{"compound": "W2OF8", "space_group": "P1", "method": "r2SCAN+U+rVV10", "electron effective mass [m0]": 6.90}
{"compound": "BaV(PO4)2", "space_group": "P-1", "method": "r2SCAN+U", "electron density-of-states effective mass [m0]": 4.8, "NC (300 K) [per cm³]": 2.6e+20, "energy of the next same-spin conduction band above the lowest conduction band [eV]": 0.00, "energy offset to the CBM of the other spin channel [eV]": 0.80, "hole effective mass mp* [m0]": 5.2, "density-of-states mass md* for holes [m0]": 4.6}
{"compound": "LaFeAl11", "space_group": "C2/m", "method": "r2SCAN", "elastic stiffness C11 [GPa]": 157, "elastic stiffness C12 [GPa]": 49.7, "elastic stiffness C13 [GPa]": 58.8, "elastic stiffness C22 [GPa]": 170, "elastic stiffness C23 [GPa]": 63.4, "elastic stiffness C33 [GPa]": 114}
{"compound": "TiVMo14", "space_group": "Cmmm", "method": "r2SCAN", "NN Mo–Mo separation [angstrom]": 2.70, "nearest-neighbour bond length d(Ti–Mo) [angstrom]": 2.72, "nearest-neighbour bond length d(V–Mo) [angstrom]": 2.72}
{"compound": "Ba4LaPd3O12", "space_group": "C2/m", "method": "r2SCAN", "remark": "metallic, and in good metals electrons carry most of the heat", "B/G ratio": 2.86, "vl [km/s]": 4.82, "transverse wave speed cT [km/s]": 2.36, "Debye sound velocity vD [km/s]": 2.65, "Debye temp. [K]": 317, "minimum lattice thermal conductivity κ_min [W/mK]": 0.86}
{"compound": "CaZn(TeO3)2", "space_group": "C2/c", "method": "r2SCAN+rVV10", "density-of-states mass md* for holes [m0]": 7.4, "NV (300 K) [per cm³]": 5.1e+20, "E(VB) − E(VB−1) [eV]": 0.02}
{"compound": "CeY2S5", "space_group": "Cmcm", "method": "r2SCAN+rVV10 shifted to the HSE06 gap", "RI at 589 nm (along a)": 2.69, "refractive index for 589 nm light polarised parallel to the b-axis": 3.00, "refractive index nc at 589 nm": 3.08}
{"compound": "Ba2Pt4CuAs3", "space_group": "P-4m2", "method": "r2SCAN", "electronic DOS at the Fermi energy [per eV per atom]": 0.46}